DFT results

Task: estimate the r²SCAN-D4//ωB97X-D3(BJ) result for the gas-phase ion-pair formation e⁻ + InO(OH) → InO⁺ (as loosely held pieces) + OH⁻ + e⁻ (remark: not checked against measurements).
Answer: thermochemical threshold energy at 0 K 10.54 eV

Q: What does r²SCAN+rVV10 give for a 5-layer stack of BN in Ab Bc Ca Bc Ca stacking (stacking notation starts at the bottom, capitals mark anions) (remark: not checked against measurements)?
A: The conduction band minimum relative to the vacuum above (at M) is -1.086 eV, the share of the conduction band minimum on layer 1 from the bottom is 7 %, the share of the conduction band minimum on layer 2 from the bottom is 22 %, the share of the conduction band minimum on layer 3 from the bottom is 50 %, the share of the conduction band minimum on layer 4 from the bottom is 17 % and the share of the conduction band minimum on layer 5 from the bottom is 5 %.

Task: estimate the HSE06-D3(BJ)//r²SCAN+rVV10 result for the etch step F2(g) → 2 F (each on 1 Si) (F2 breaking its F-F bond) on adsorbate-free Si(100)-p(2×2) with tilted Si–Si dimers (in-plane cell area of 1.18 nm²) (remark: its k-points omit Γ, so the gap may be too wide).
Answer: calculated gap of the thin slab with its surface states (before the step) 0.80 eV, highest occupied level of the slab (before the step, relative to vacuum) -5.51 eV, lowest unoccupied level of the slab (before the step, relative to vacuum) -4.71 eV and calculated gap of the thin slab with its surface states (with the products adsorbed) 0.93 eV

Task: estimate the RPBE ΔSCF on r²SCAN+rVV10 geometries result for an O atom (bonded to H and C, and to Ta of the surface) of intact adsorbed HCOOH on distorted, bare (100) slab of cubic TaN (adsorbed at a surface density of 0.65 × 10¹⁴ per cm²) (remark: its lab check passed, but had no case like this; the thin slab distorts; the surface is metastable, as it has a lower form; the slab is probably too thin, so it may be 0.4 eV off; at best metastable, as a reacted form is lower).
Answer: core-level O 1s binding energy (from the Fermi level, calibrated to one measured line) 533.50 eV

Q: What does transition-state theory on HSE06-D3(BJ)//r²SCAN+rVV10 give for tricarbonyl(trimethylenemethane)ruthenium adsorbed on SiOCH, modeled as methylated amorphous SiO2 with 2.8 Si-CH3 and 1.4 OH per nm² (supercell area of 1.45 nm²) (remark: not checked against measurements; one patch of a glass that a learned potential made; the slab may have a lower form)?
A: The Arrhenius activation energy of molecular desorption (250 °C) is 0.59 eV, the log10 of the rate constant of molecular desorption in s⁻¹ (150 °C) is 10.5, the log10 of the rate constant of molecular desorption in s⁻¹ (250 °C) is 11.8 and the log10 of the rate constant of molecular desorption in s⁻¹ (350 °C) is 12.7.

Task: estimate the r²SCAN+rVV10 result for substitutional defect Na_W in an unsupported 2H-WSe2 sheet one monolayer thick (remark: such values missed their lab check).
Answer: transition level above valence band (-1/-2) 1.82 eV, transition level below conduction band (-1/-2) -0.11 eV and transition level relative to the vacuum level (-1/-2) -3.53 eV

Task: estimate the r²SCAN+rVV10 result for an unsupported 6-cation-layer ZrO2 (100) slab cleaved from the antipolar Pbca phase (top and bottom surfaces each with 3 H2O added per 27 Å², Miller indices of the 10.1 × 5.3 × 5.1 Å cell) (remark: not checked against measurements).
Answer: energy relative to the bulk monoclinic (P21/c) phase and free H2O at 0 K -120.7 meV per cation and energy of the crystal that it was cut from relative to the bulk monoclinic (P21/c) phase 21.0 meV per cation

Task: estimate the transition-state theory on r²SCAN+rVV10 result for the reaction Si-O + HBr → Si-Br + H-O of one molecule with one Si-O bond in Si32C16O48H32 model of organosilicate glass (SiCOH) in which one bridge in four is CH2 (a single typical 1.6 Å bond between the attacked Si (bound to 4 O) and the leaving O (bound to 2 Si, bond angle 158°)) (remark: not checked against measurements; the glass is a bond-switching model; the attacked bond doesn't fully break; no tunnelling or back reaction).
Answer: log10 of the prefactor in s⁻¹ (including the zero-point term, 900 °C) 11.9

Task: estimate the rev-vdW-DF2 result for the reaction SiCl* → Cl* + Si* on Si-terminated NbSi2(10-12).
Answer: Si-Cl distance in the transition state (breaking bond) 2.62 Å, magnitude of the transition state's imaginary frequency (rigid slab) 72 cm-1, net Bader charge on the adsorbate in the transition state -0.55 e and zero-point correction to the forward barrier -0.02 eV

Task: estimate the HSE06 + transition-state theory with r²SCAN prefactors result for oxygen vacancy (V_O) in amorphous indium zinc oxide with In:Zn = 2:1 (sample #3, 168 atoms) (remark: a learned potential made the glass; not checked against measurements; corrected for the glass's own relaxation; a lower path may be missing).
Answer: activation energy of the defect's diffusivity (charge +2, 100 to 400 °C) 1.20 eV and log10 of the diffusivity's Arrhenius prefactor in cm²/s (charge +2, 100 to 400 °C) -0.4

Task: estimate the DD-r²SCAN result for Co on Hf's site in monoclinic HfO2 [P21/c] (net spin 4 μB at charge -1 and 3 μB at charge -2).
Answer: mass-weighted displacement ΔQ between the charge states (-1/-2) 2.00 amu^½ Å and largest displacement of an atom between the charge states (-1/-2) 0.16 Å

Task: estimate the DD-r²SCAN result for the Y–vacancy complex (Y_Al–V_Al) in 2H-AlN (spin magnetic moments of 2 and 1 μB in charge states -1 and -2, respectively, metastable in charge state -1).
Answer: mass-weighted displacement ΔQ between the charge states (-1/-2) 1.58 amu^½ Å and largest displacement of an atom between the charge states (-1/-2) 0.11 Å

Q: What does r2SCAN give for a Zn atom (bonded to 3 O; to 4 O without the defect; 2.41 Å from the defect) at an O vacancy holding two H (charge +2; as one H on metal and a hydroxyl; the missing O was bonded to 2 Ga and 1 Zn; nearest metals Ga at 1.4 Å, Zn at 1.9 Å, Ga at 2.3 Å, Zn at 3.6 Å and Zn at 3.6 Å) in gallium zinc oxide (amorphous, 1 Ga per 5 Zn) (remark: such values missed their lab check; a learned potential made the glass; includes a lasting rearrangement of the glass)?
A: The quadrupole coupling C_Q of ⁶⁷Zn is 51.3 MHz and the field-gradient asymmetry η is 0.52.

Task: estimate the B2GP-PLYP-D3(BJ)//ωB97X-D3(BJ) result for the gas-phase ion-pair formation e⁻ + Si(O)HBr → SiHBr⁺ + O⁻ + e⁻ (remark: not checked against measurements).
Answer: thermochemical threshold energy at 0 K 13.53 eV

Q: What does r²SCAN with semicore states give for an In atom (bonded to 6 O at 2.12 to 2.26 Å) in amorphous InGaZnO_x (In/Ga/Zn molar ratio 2/3/1) (non-defective cell, melt-quench realization 2) (remark: such values missed their lab check, which had only other elements; a learned potential made the glass)?
A: The quadrupole coupling C_Q of ¹¹⁵In is 124 MHz.

Q: What does r²SCAN+rVV10 give for polar orthorhombic (Pca21) ZrO2 with Mg on 3.12% of the cation sites and compensating vacancies on 1.56% of the O sites ((001) film at 0% biaxial strain, one quasi-random Zr31MgO63 cell, uniform polarization reversal with oxygen crossing the cation planes, through Pbcm) (remark: this method missed its lab check; real films switch at far lower fields)?
A: The intrinsic coercive field from the path's steepest slope (forward) is 13.8 MV/cm and the intrinsic coercive field from the path's steepest slope (backward) is 13.8 MV/cm.